Computed values

- tetragonal AlZr<sub>2</sub>Ag [P4/mmm]: BEEF-vdW C<sub>13</sub> 84.04 GPa, C<sub>33</sub> 146.1 GPa, C<sub>44</sub> 72.65 GPa, Poisson's ratio (Hill) 0.310, speed of sound (longitudinal, polycrystalline) 4.912 km/s, transverse elastic wave velocity in the polycrystal 2.576 km/s
- rhombohedral NiVLa<sub>2</sub>O<sub>6</sub> [R-3]: GGA-PBEsol (remark: not the ground state) C<sub>13</sub> 128.8 GPa, C<sub>33</sub> 267.6 GPa, C<sub>44</sub> 48.98 GPa, Poisson's ratio (Hill) 0.360, speed of sound (longitudinal, polycrystalline) 6.043 km/s, transverse elastic wave velocity in the polycrystal 2.822 km/s
- hexagonal Na<sub>2</sub>Cs<sub>4</sub>PAs [P-6m2]: GGA-PBEsol C<sub>13</sub> 9.06 GPa, C<sub>33</sub> 8.12 GPa, C<sub>44</sub> 10.42 GPa, Poisson's ratio (Hill) 0.243, speed of sound (longitudinal, polycrystalline) 2.296 km/s, transverse elastic wave velocity in the polycrystal 1.338 km/s
- tetragonal SrNa<sub>2</sub>SiO<sub>4</sub> [I-42m]: GGA-PBEsol C<sub>13</sub> 56.79 GPa, C<sub>33</sub> 122.0 GPa, C<sub>44</sub> 27.59 GPa, Poisson's ratio (Hill) 0.343, speed of sound (longitudinal, polycrystalline) 5.549 km/s, transverse elastic wave velocity in the polycrystal 2.714 km/s
- rhombohedral ZnSrO<sub>2</sub> [R-3m]: GGA-PBEsol C<sub>13</sub> 51.95 GPa, C<sub>33</sub> 191.1 GPa, C<sub>44</sub> 3.60 GPa, Poisson's ratio (Hill) 0.400
- hexagonal CoMn [P-6m2]: r²SCAN C<sub>13</sub> 166.9 GPa, C<sub>33</sub> 581.9 GPa, C<sub>44</sub> 152.5 GPa, Poisson's ratio (Hill) 0.289, speed of sound (longitudinal, polycrystalline) 7.317 km/s, transverse elastic wave velocity in the polycrystal 3.988 km/s
- tetragonal NbTa<sub>2</sub> [I4/mmm]: GGA-PBEsol C<sub>13</sub> 160.1 GPa, C<sub>33</sub> 283.4 GPa, C<sub>44</sub> 56.07 GPa, direction-averaged ω<sub>p</sub> 8.446 eV, Drude ħω_p (ab-plane component) 8.725 eV, c-axis Drude plasma frequency 7.860 eV
- trigonal BiYO<sub>2</sub>S [P3m1]: GGA-PBEsol C<sub>13</sub> 85.35 GPa, C<sub>33</sub> 183.8 GPa, C<sub>44</sub> 68.61 GPa, Poisson's ratio (Hill) 0.301, speed of sound (longitudinal, polycrystalline) 5.182 km/s, transverse elastic wave velocity in the polycrystal 2.767 km/s
- trigonal BiNiBaO<sub>6</sub> [P312]: GGA-PBEsol C<sub>13</sub> 54.76 GPa, C<sub>33</sub> 97.75 GPa, C<sub>44</sub> 31.22 GPa, highest spin moment of any atom 0.279 Bohr magnetons, Poisson's ratio (Hill) 0.382, speed of sound (longitudinal, polycrystalline) 4.365 km/s
- rhombohedral CuIr [R-3m]: GGA-PBEsol C<sub>13</sub> 167.5 GPa, C<sub>33</sub> 409.4 GPa, C<sub>44</sub> 89.17 GPa, direction-averaged ω<sub>p</sub> 7.104 eV, Drude ħω_p (ab-plane component) 7.688 eV, c-axis Drude plasma frequency 5.762 eV
- CsRbK2ZnSb2 [R3m]: GGA-PBEsol C<sub>13</sub> 6.87 GPa, C<sub>33</sub> 29.37 GPa, C<sub>44</sub> 1.51 GPa, Poisson's ratio (Hill) 0.355, speed of sound (longitudinal, polycrystalline) 2.367 km/s, transverse elastic wave velocity in the polycrystal 1.123 km/s
- tetragonal Ag<sub>3</sub>AuNi<sub>2</sub> [P4/mmm]: GGA-PBEsol C<sub>13</sub> 142.7 GPa, C<sub>33</sub> 168.8 GPa, C<sub>44</sub> 67.92 GPa, highest spin moment of any atom 0.184 Bohr magnetons, Poisson's ratio (Hill) 0.375, speed of sound (longitudinal, polycrystalline) 4.178 km/s
- tetragonal AlGa<sub>2</sub>In<sub>2</sub>Sb<sub>5</sub> [I-4m2]: r²SCAN C<sub>13</sub> 36.37 GPa, C<sub>33</sub> 76.67 GPa, C<sub>44</sub> 35.61 GPa, Poisson's ratio (Hill) 0.260, calculated Vickers hardness (empirical relation) 4.257 GPa, speed of sound (longitudinal, polycrystalline) 4.049 km/s
- MgHf2Ti [P4/mmm]: GGA-PBEsol C<sub>13</sub> 60.89 GPa, C<sub>33</sub> 98.89 GPa, C<sub>44</sub> 57.73 GPa, Poisson's ratio (Hill) 0.280, speed of sound (longitudinal, polycrystalline) 3.981 km/s, transverse elastic wave velocity in the polycrystal 2.200 km/s
- tetragonal AuNbTiTa [P4mm]: GGA-PBEsol C<sub>13</sub> 137.2 GPa, C<sub>33</sub> 249.1 GPa, C<sub>44</sub> 68.67 GPa, Poisson's ratio (Hill) 0.355, speed of sound (longitudinal, polycrystalline) 4.466 km/s, transverse elastic wave velocity in the polycrystal 2.118 km/s
- CaMoS4 [I41/a]: DFT-LDA C<sub>13</sub> 38.92 GPa, C<sub>33</sub> 61.51 GPa, C<sub>44</sub> 13.16 GPa, Poisson's ratio (Hill) 0.371, speed of sound (longitudinal, polycrystalline) 4.556 km/s, transverse elastic wave velocity in the polycrystal 2.060 km/s
- Li2Ba2BiAs [P-6m2]: GGA-PBEsol C<sub>13</sub> 20.94 GPa, C<sub>33</sub> 47.89 GPa, C<sub>44</sub> 27.78 GPa, Poisson's ratio (Hill) 0.203, speed of sound (longitudinal, polycrystalline) 3.520 km/s, transverse elastic wave velocity in the polycrystal 2.148 km/s
- tetragonal Zn<sub>2</sub>CdMg<sub>2</sub>S<sub>5</sub> [I-4m2]: DFT-LDA C<sub>13</sub> 61.22 GPa, C<sub>33</sub> 90.20 GPa, C<sub>44</sub> 28.67 GPa, Poisson's ratio (Hill) 0.360, speed of sound (longitudinal, polycrystalline) 5.292 km/s, transverse elastic wave velocity in the polycrystal 2.478 km/s
- tetragonal AuTi<sub>2</sub> [I4/mmm]: AM05 C<sub>13</sub> 139.8 GPa, C<sub>33</sub> 175.1 GPa, C<sub>44</sub> 100.5 GPa, Poisson's ratio (Hill) 0.335, speed of sound (longitudinal, polycrystalline) 4.741 km/s, transverse elastic wave velocity in the polycrystal 2.360 km/s
- rhombohedral CsN<sub>3</sub> [R-3m]: DFT-LDA C<sub>13</sub> 21.85 GPa, C<sub>33</sub> 40.08 GPa, C<sub>44</sub> 0.94 GPa, Poisson's ratio (Hill) 0.448, speed of sound (longitudinal, polycrystalline) 2.914 km/s, transverse elastic wave velocity in the polycrystal 0.893 km/s
- trigonal Al<sub>5</sub>GaN<sub>6</sub> [P31m]: GGA-PBEsol C<sub>13</sub> 103.3 GPa, C<sub>33</sub> 366.0 GPa, C<sub>44</sub> 105.9 GPa, Poisson's ratio (Hill) 0.255, calculated Vickers hardness (empirical relation) 17.63 GPa, speed of sound (longitudinal, polycrystalline) 9.707 km/s
- rhombohedral ZnLiSH [R-3m]: GGA-PBEsol C<sub>13</sub> 24.34 GPa, C<sub>33</sub> 48.42 GPa, C<sub>44</sub> 22.87 GPa, Poisson's ratio (Hill) 0.259, speed of sound (longitudinal, polycrystalline) 4.900 km/s, transverse elastic wave velocity in the polycrystal 2.794 km/s
- tetragonal Li<sub>6</sub>S<sub>2</sub>Se [I4/mmm]: GGA-PBEsol C<sub>13</sub> 19.84 GPa, C<sub>33</sub> 79.79 GPa, C<sub>44</sub> 31.74 GPa, Poisson's ratio (Hill) 0.191, speed of sound (longitudinal, polycrystalline) 6.143 km/s, transverse elastic wave velocity in the polycrystal 3.798 km/s
- rhombohedral Hf<sub>2</sub>CSb [R-3m]: GGA-PBEsol C<sub>13</sub> 111.9 GPa, C<sub>33</sub> 230.0 GPa, C<sub>44</sub> 53.97 GPa, direction-averaged ω<sub>p</sub> 5.277 eV, Drude ħω_p (ab-plane component) 6.090 eV, c-axis Drude plasma frequency 3.060 eV
- rhombohedral BaLi<sub>4</sub>As<sub>2</sub> [R-3m]: GGA-PBEsol C<sub>13</sub> 12.05 GPa, C<sub>33</sub> 86.07 GPa, C<sub>44</sub> 24.04 GPa, Poisson's ratio (Hill) 0.184, speed of sound (longitudinal, polycrystalline) 4.580 km/s, transverse elastic wave velocity in the polycrystal 2.849 km/s
- tetragonal ZnBeLi<sub>2</sub>Sb<sub>2</sub> [P-4m2]: SOGGA C<sub>13</sub> 35.37 GPa, C<sub>33</sub> 85.80 GPa, C<sub>44</sub> 35.83 GPa, Poisson's ratio (Hill) 0.249, speed of sound (longitudinal, polycrystalline) 4.441 km/s, transverse elastic wave velocity in the polycrystal 2.568 km/s
- tetragonal LuMgNO [P4/mmm]: DFT-LDA C<sub>13</sub> 93.75 GPa, C<sub>33</sub> 409.9 GPa, C<sub>44</sub> 136.6 GPa, Poisson's ratio (Hill) 0.195, speed of sound (longitudinal, polycrystalline) 6.631 km/s, transverse elastic wave velocity in the polycrystal 4.080 km/s
- Ti2PdZn [I4/mmm]: GGA-PBEsol C<sub>13</sub> 130.6 GPa, C<sub>33</sub> 210.5 GPa, C<sub>44</sub> 84.65 GPa, direction-averaged ω<sub>p</sub> 5.825 eV, Drude ħω_p (ab-plane component) 6.081 eV, c-axis Drude plasma frequency 5.275 eV
- hexagonal RhNiY [P-6m2]: HISS C<sub>13</sub> 78.82 GPa, C<sub>33</sub> 141.2 GPa, C<sub>44</sub> 40.86 GPa, Poisson's ratio (Hill) 0.357, speed of sound (longitudinal, polycrystalline) 4.793 km/s, transverse elastic wave velocity in the polycrystal 2.262 km/s
- tetragonal CuPt<sub>2</sub>Y [P4/mmm]: GGA-PBEsol C<sub>13</sub> 126.8 GPa, C<sub>33</sub> 260.0 GPa, C<sub>44</sub> 67.71 GPa, direction-averaged ω<sub>p</sub> 3.689 eV, Drude ħω_p (ab-plane component) 3.551 eV, c-axis Drude plasma frequency 3.952 eV
- rhombohedral Bi<sub>2</sub>PbS<sub>4</sub> [R-3m]: rVV10 C<sub>13</sub> 26.32 GPa, C<sub>33</sub> 48.47 GPa, C<sub>44</sub> 25.19 GPa, Poisson's ratio (Hill) 0.259
- In2PbCl6 [R3]: GGA-PBEsol C<sub>13</sub> 6.96 GPa, C<sub>33</sub> 16.53 GPa, C<sub>44</sub> 7.15 GPa, Poisson's ratio (Hill) 0.309, speed of sound (longitudinal, polycrystalline) 1.857 km/s, transverse elastic wave velocity in the polycrystal 0.976 km/s